DFT results

Formula	Case	Theory	Remark	Result
largely disordered RuSc on amorphous HfSiO4 with 7 O/nm² between them	-	DFT-r2SCAN	a learned potential made the glass; this method failed its lab check	effective work function (EWF) 3.996 eV
YC2 on 6H-SiC(000-1)	-	DFT-r2SCAN	-	interface energy E_int 1.60 J m⁻²
tetragonal Si3Ge(112) [diamond structure (110)] on a tetragonal Cu2S(100) substrate	-	r2SCAN+rVV10	-	ideal work of separation (W_sep) 1.31 J m⁻²; smallest cross-interface atomic separation 2.20 Å; interface dipole (ID) -0.17 eV
RuAl(110) deposited on CaZrO3(001) (orthorhombic perovskite type)	-	r2SCAN+rVV10	-	equilibrium interface separation d_eq 2.25 Å
Hg0.6875Zn0.3125Te/CdTe on CdTe(001)	-	HSE06 + SOC	-	E_c(CdTe) - E_c(Hg0.6875Zn0.3125Te) 0.696 eV; E_v(Hg0.6875Zn0.3125Te) - E_v(CdTe) 0.394 eV; theoretical E_g(Hg0.6875Zn0.3125Te) 0.176 eV; theoretical E_g(CdTe) 1.266 eV
chalcopyrite AgAlTe2(101) on a tetragonal CdZnTe2(100) [zincblende (110)] substrate	-	r2SCAN+rVV10	-	ideal work of separation (W_sep) 0.27 J m⁻²; smallest cross-interface atomic separation 2.70 Å; interface dipole (ID) -0.05 eV
HfPd on an amorphous HfSiO4 substrate	-	DFT-r2SCAN	a learned potential made the glass	Φ_m of the separated electrode 3.637 eV; rigid work of separation 2.139 J m⁻²
cubic Nb3Sn(100) on an orthorhombic La3TaO7(100) substrate	-	r2SCAN+rVV10	-	smallest cross-interface atomic separation 2.01 Å
crystalline Ti3WN4 on amorphous Al2O3 with 7 O/nm² between them	-	DFT-r2SCAN	a learned potential made the glass	Φ_m of the separated electrode 5.896 eV
monoclinic La2SiO5(010) on a face-centered cubic Pt(111) substrate, which rearranged	-	r2SCAN+rVV10	this method missed its lab check	out-of-plane static dielectric constant of the film 14.7
orthorhombic BiVO4(010)/cubic GaP(110) heterointerface	-	r2SCAN+rVV10 with HSE06 band edges	-	E_v(BiVO4) - E_v(GaP) -2.65 eV; E_c(BiVO4) - E_c(GaP) -1.32 eV
Al0.5625Ga0.4375P0.8125Sb0.1875/AlAs0.3125P0.375Sb0.3125 heterostructure, (001) orientation, at the in-plane lattice constant of GaAs	-	HSE06 + SOC	-	E_c(AlAs0.3125P0.375Sb0.3125) - E_c(Al0.5625Ga0.4375P0.8125Sb0.1875) -0.051 eV; E_v(Al0.5625Ga0.4375P0.8125Sb0.1875) - E_v(AlAs0.3125P0.375Sb0.3125) -0.156 eV; theoretical E_g(Al0.5625Ga0.4375P0.8125Sb0.1875) 1.634 eV; theoretical E_g(AlAs0.3125P0.375Sb0.3125) 1.427 eV
NbB2 on AlGaN2(0001)	-	DFT-r2SCAN	-	interface energy E_int 0.33 J m⁻²
PtS2/MoS2 van der Waals heterostructure	-	r2SCAN+rVV10 with HSE06 band edges	this method failed a lab check: barrier for holes	E_v(MoS2) - E_v(PtS2) 0.646 eV
IrO2/ZnTe(110)	-	DFT-r2SCAN	-	interface energy E_int -0.93 J m⁻²
RhTe/Si(110)	-	DFT-r2SCAN	-	interface energy E_int -0.78 J m⁻²
orthorhombic TlF3(010) on an orthorhombic Mg2SiO4(100) substrate	-	r2SCAN+rVV10	-	ideal work of separation (W_sep) 1.23 J m⁻²; smallest cross-interface atomic separation 2.02 Å; interface dipole (ID) 2.03 eV
hexagonal MoN(10-10) on a rhombohedral NaLuS2(10-14) substrate	-	r2SCAN+rVV10	-	smallest cross-interface atomic separation 2.28 Å; interface dipole (ID) 1.54 eV
Tl(0001) deposited on SnO2-terminated BaSnO3(001) (cubic perovskite type)	-	r2SCAN+rVV10	this method failed a lab check: a work of adhesion's change between two substrates	separation work 0.98 J m⁻²; metal–substrate work of adhesion W_a (not exceeding 2σ_metal) 0.94 J m⁻²; Young–Dupré contact angle 0 deg
GaN with an amorphous Nb0.5Si0.5O1.93N0.21 overlayer	-	r2SCAN with hybrid band edges	a learned potential made the glass; this method failed a lab check: barrier for electrons	conduction band discontinuity (Nb0.5Si0.5O1.93N0.21 minus GaN) 1.672 eV
hexagonal C(0001) on a cubic RuSi(110) substrate	-	r2SCAN+rVV10	this method failed a lab check: work of separation	ideal work of separation (W_sep) 0.38 J m⁻²
Bi incorporated on Ge or Si sites at the boundary between the Ge layer and the underlying Si(110)	sheet concentration of 0.8×10¹⁴ atoms/cm²	DFT-r2SCAN	-	solute segregation energy ΔE_seg referenced to a bulk-like site in Si -0.04 eV; solute segregation energy ΔE_seg referenced to a bulk-like site in Ge 0.00 eV
Ge0.875Si0.125/GaAs heterostructure, (110) orientation, at the in-plane lattice constant of GaAs	-	HSE06 + SOC	this method failed a lab check: barrier for electrons	E_c(GaAs) - E_c(Ge0.875Si0.125) 0.038 eV
4H-SiC with an amorphous Si0.8Ti0.2O1.22N0.52 overlayer	-	r2SCAN with hybrid band edges	a learned potential made the glass	valence band discontinuity (barrier for holes from 4H-SiC into Si0.8Ti0.2O1.22N0.52) 1.401 eV